DFT results

At the DFT-PBE level, Mo4GaAlC2 (space group P-6m2) (remark: doubtful: it includes the strain energy of another functional's geometry) shows a ΔHf of -0.18 eV atom⁻¹.
At the DFT-PBEsol level, Co4GaGe3 (space group R3) shows a ΔHf of -0.28 eV atom⁻¹.
According to MS2, GeRu2Si (space group P2_1/m) (remark: doubtful: it includes the strain energy of another functional's geometry) has a ΔHf of -0.36 eV atom⁻¹.
According to PET-OMat-S (machine-learned potential), Nb5P6 (space group P6_3/mcm) has a ΔHf of -0.65 eV atom⁻¹.
According to DFT-PBE, CdHgSTe (space group R3m) has a ΔHf of -0.29 eV atom⁻¹.
According to DFT-PBE, As2GeSTe3 (space group Imm2) has a ΔHf of 0.08 eV atom⁻¹.
According to LAK, CaNb2O6Sr (space group P4/mmm) (remark: doubtful: it includes the strain energy of another functional's geometry) has a ΔHf of -3.09 eV atom⁻¹.
According to DFT-PBE, Mn2STe (space group R-3m) (remark: doubtful: it includes the strain energy of another functional's geometry) has a ΔHf of -0.23 eV atom⁻¹.
According to PBE+U, Li2O8V3Zn (space group P31c) has a ΔHf of -2.37 eV atom⁻¹.
According to PBE+rVV10L, Fe2IrNi5 (space group I4/mmm) (remark: doubtful: it includes the strain energy of another functional's geometry) has a ΔHf of -0.07 eV atom⁻¹.
According to DFT-PBE, CaCuH3 (space group Pm-3m) has a ΔHf of -0.36 eV atom⁻¹.
At the DFT (LDA) level, HfO4Zr (space group P2_1/c) (remark: doubtful: it includes the strain energy of another functional's geometry) shows a ΔHf of -3.86 eV atom⁻¹.
According to MACE-MPA-0 (machine-learned potential), AuGeNi2 (space group Fm-3m) has a ΔHf of -0.05 eV atom⁻¹.
According to DFT (LDA), GeSSnTe (space group R3m) (remark: doubtful: it includes the strain energy of another functional's geometry) has a ΔHf of -0.28 eV atom⁻¹.
At the SCAN level, PtTe (space group R-3m) (remark: doubtful: it includes the strain energy of another functional's geometry) shows a ΔHf of -0.51 eV atom⁻¹.
According to revPBE+D3(BJ), MgSeSrTe (space group R3m) has a ΔHf of -1.54 eV atom⁻¹.